With r2SCAN+U, we obtain for tetragonal manganese(II,III) oxide (space group #141) a bulk modulus B of 142 GPa. In experiments on it, the bulk modulus is 137 GPa (hausmannite, powder, isothermal, pressure derivative assumed 4, static compression).
With r2SCAN meta-GGA, we obtain for cubic boron oxide (space group #199) a bulk modulus B of 1 GPa. In experiments on B2O3 (amorphous), the bulk modulus is 12.1 GPa (293 K).
Calculations on orthorhombic MgNi2O3 (space group #71) with r2SCAN+U yield a bulk modulus B of 197 GPa.
With r2SCAN+rVV10, we obtain for trigonal Ag2SnCl6 (space group #162) a bulk modulus B of 48 GPa.
Calculations on triclinic CoOs2As6 (space group #2) with r2SCAN meta-GGA yield a bulk modulus B of 164 GPa.
Calculations on monoclinic Ti2Ta8O (space group #12) with r2SCAN meta-GGA yield a bulk modulus B of 195 GPa.
Calculations on trigonal Mg2TiO3 (space group #164) with r2SCAN+U yield a bulk modulus B of 164 GPa.
Calculations on hexagonal Y2Os3Si (space group #194) with r2SCAN meta-GGA yield a bulk modulus B of 187 GPa.
Calculations on tetragonal Ru2TiSn (space group #139) with r2SCAN+rVV10 yield a bulk modulus B of 230 GPa.
Calculations on tetragonal Re2Al3Si (space group #99) with r2SCAN meta-GGA yield a bulk modulus B of 206 GPa.
With r2SCAN+rVV10, we obtain for Tl2ReO3F3 (space group P3m1) a bulk modulus B of 39 GPa.
Calculations on orthorhombic HfSn2SeS3 (space group #62) with r2SCAN+rVV10 yield a bulk modulus B of 35 GPa.
With r2SCAN+rVV10, we obtain for RuAsTe (space group P21/c) a bulk modulus B of 136 GPa.
Calculations on tetragonal Ba6Ru2NH12F (space group #128) with r2SCAN meta-GGA yield a bulk modulus B of 51 GPa.
Calculations on orthorhombic molybdenum trioxide (space group #38) with r2SCAN+rVV10 yield a bulk modulus B of 114 GPa.
With r2SCAN meta-GGA, we obtain for tetragonal W4Fe5B6 (space group #127) a bulk modulus B of 280 GPa.
Calculations on orthorhombic SrMn2O3 (space group #36) with r2SCAN+U yield a bulk modulus B of 95 GPa.
Calculations on cubic Sr4HfSb4 (space group #218) with r2SCAN+rVV10 yield a bulk modulus B of 37 GPa.
With r2SCAN meta-GGA, we obtain for tetragonal LiBeAs (space group #129) a bulk modulus B of 57 GPa.
With r2SCAN+rVV10, we obtain for rhombohedral Ag7Cd3Ga9Te20 (space group #146) a bulk modulus B of 28 GPa.
With r2SCAN+rVV10, we obtain for triclinic LaBe2B3O8 (space group #1) a bulk modulus B of 183 GPa.
With r2SCAN+rVV10, we obtain for rhombohedral KTlBi2Te4 (space group #166) a bulk modulus B of 32 GPa.
Calculations on orthorhombic W2ReB6 (space group #63) with r2SCAN meta-GGA yield a bulk modulus B of 333 GPa.
Calculations on orthorhombic PtAu3H2 (space group #63) with r2SCAN+D4 yield a bulk modulus B of 91 GPa.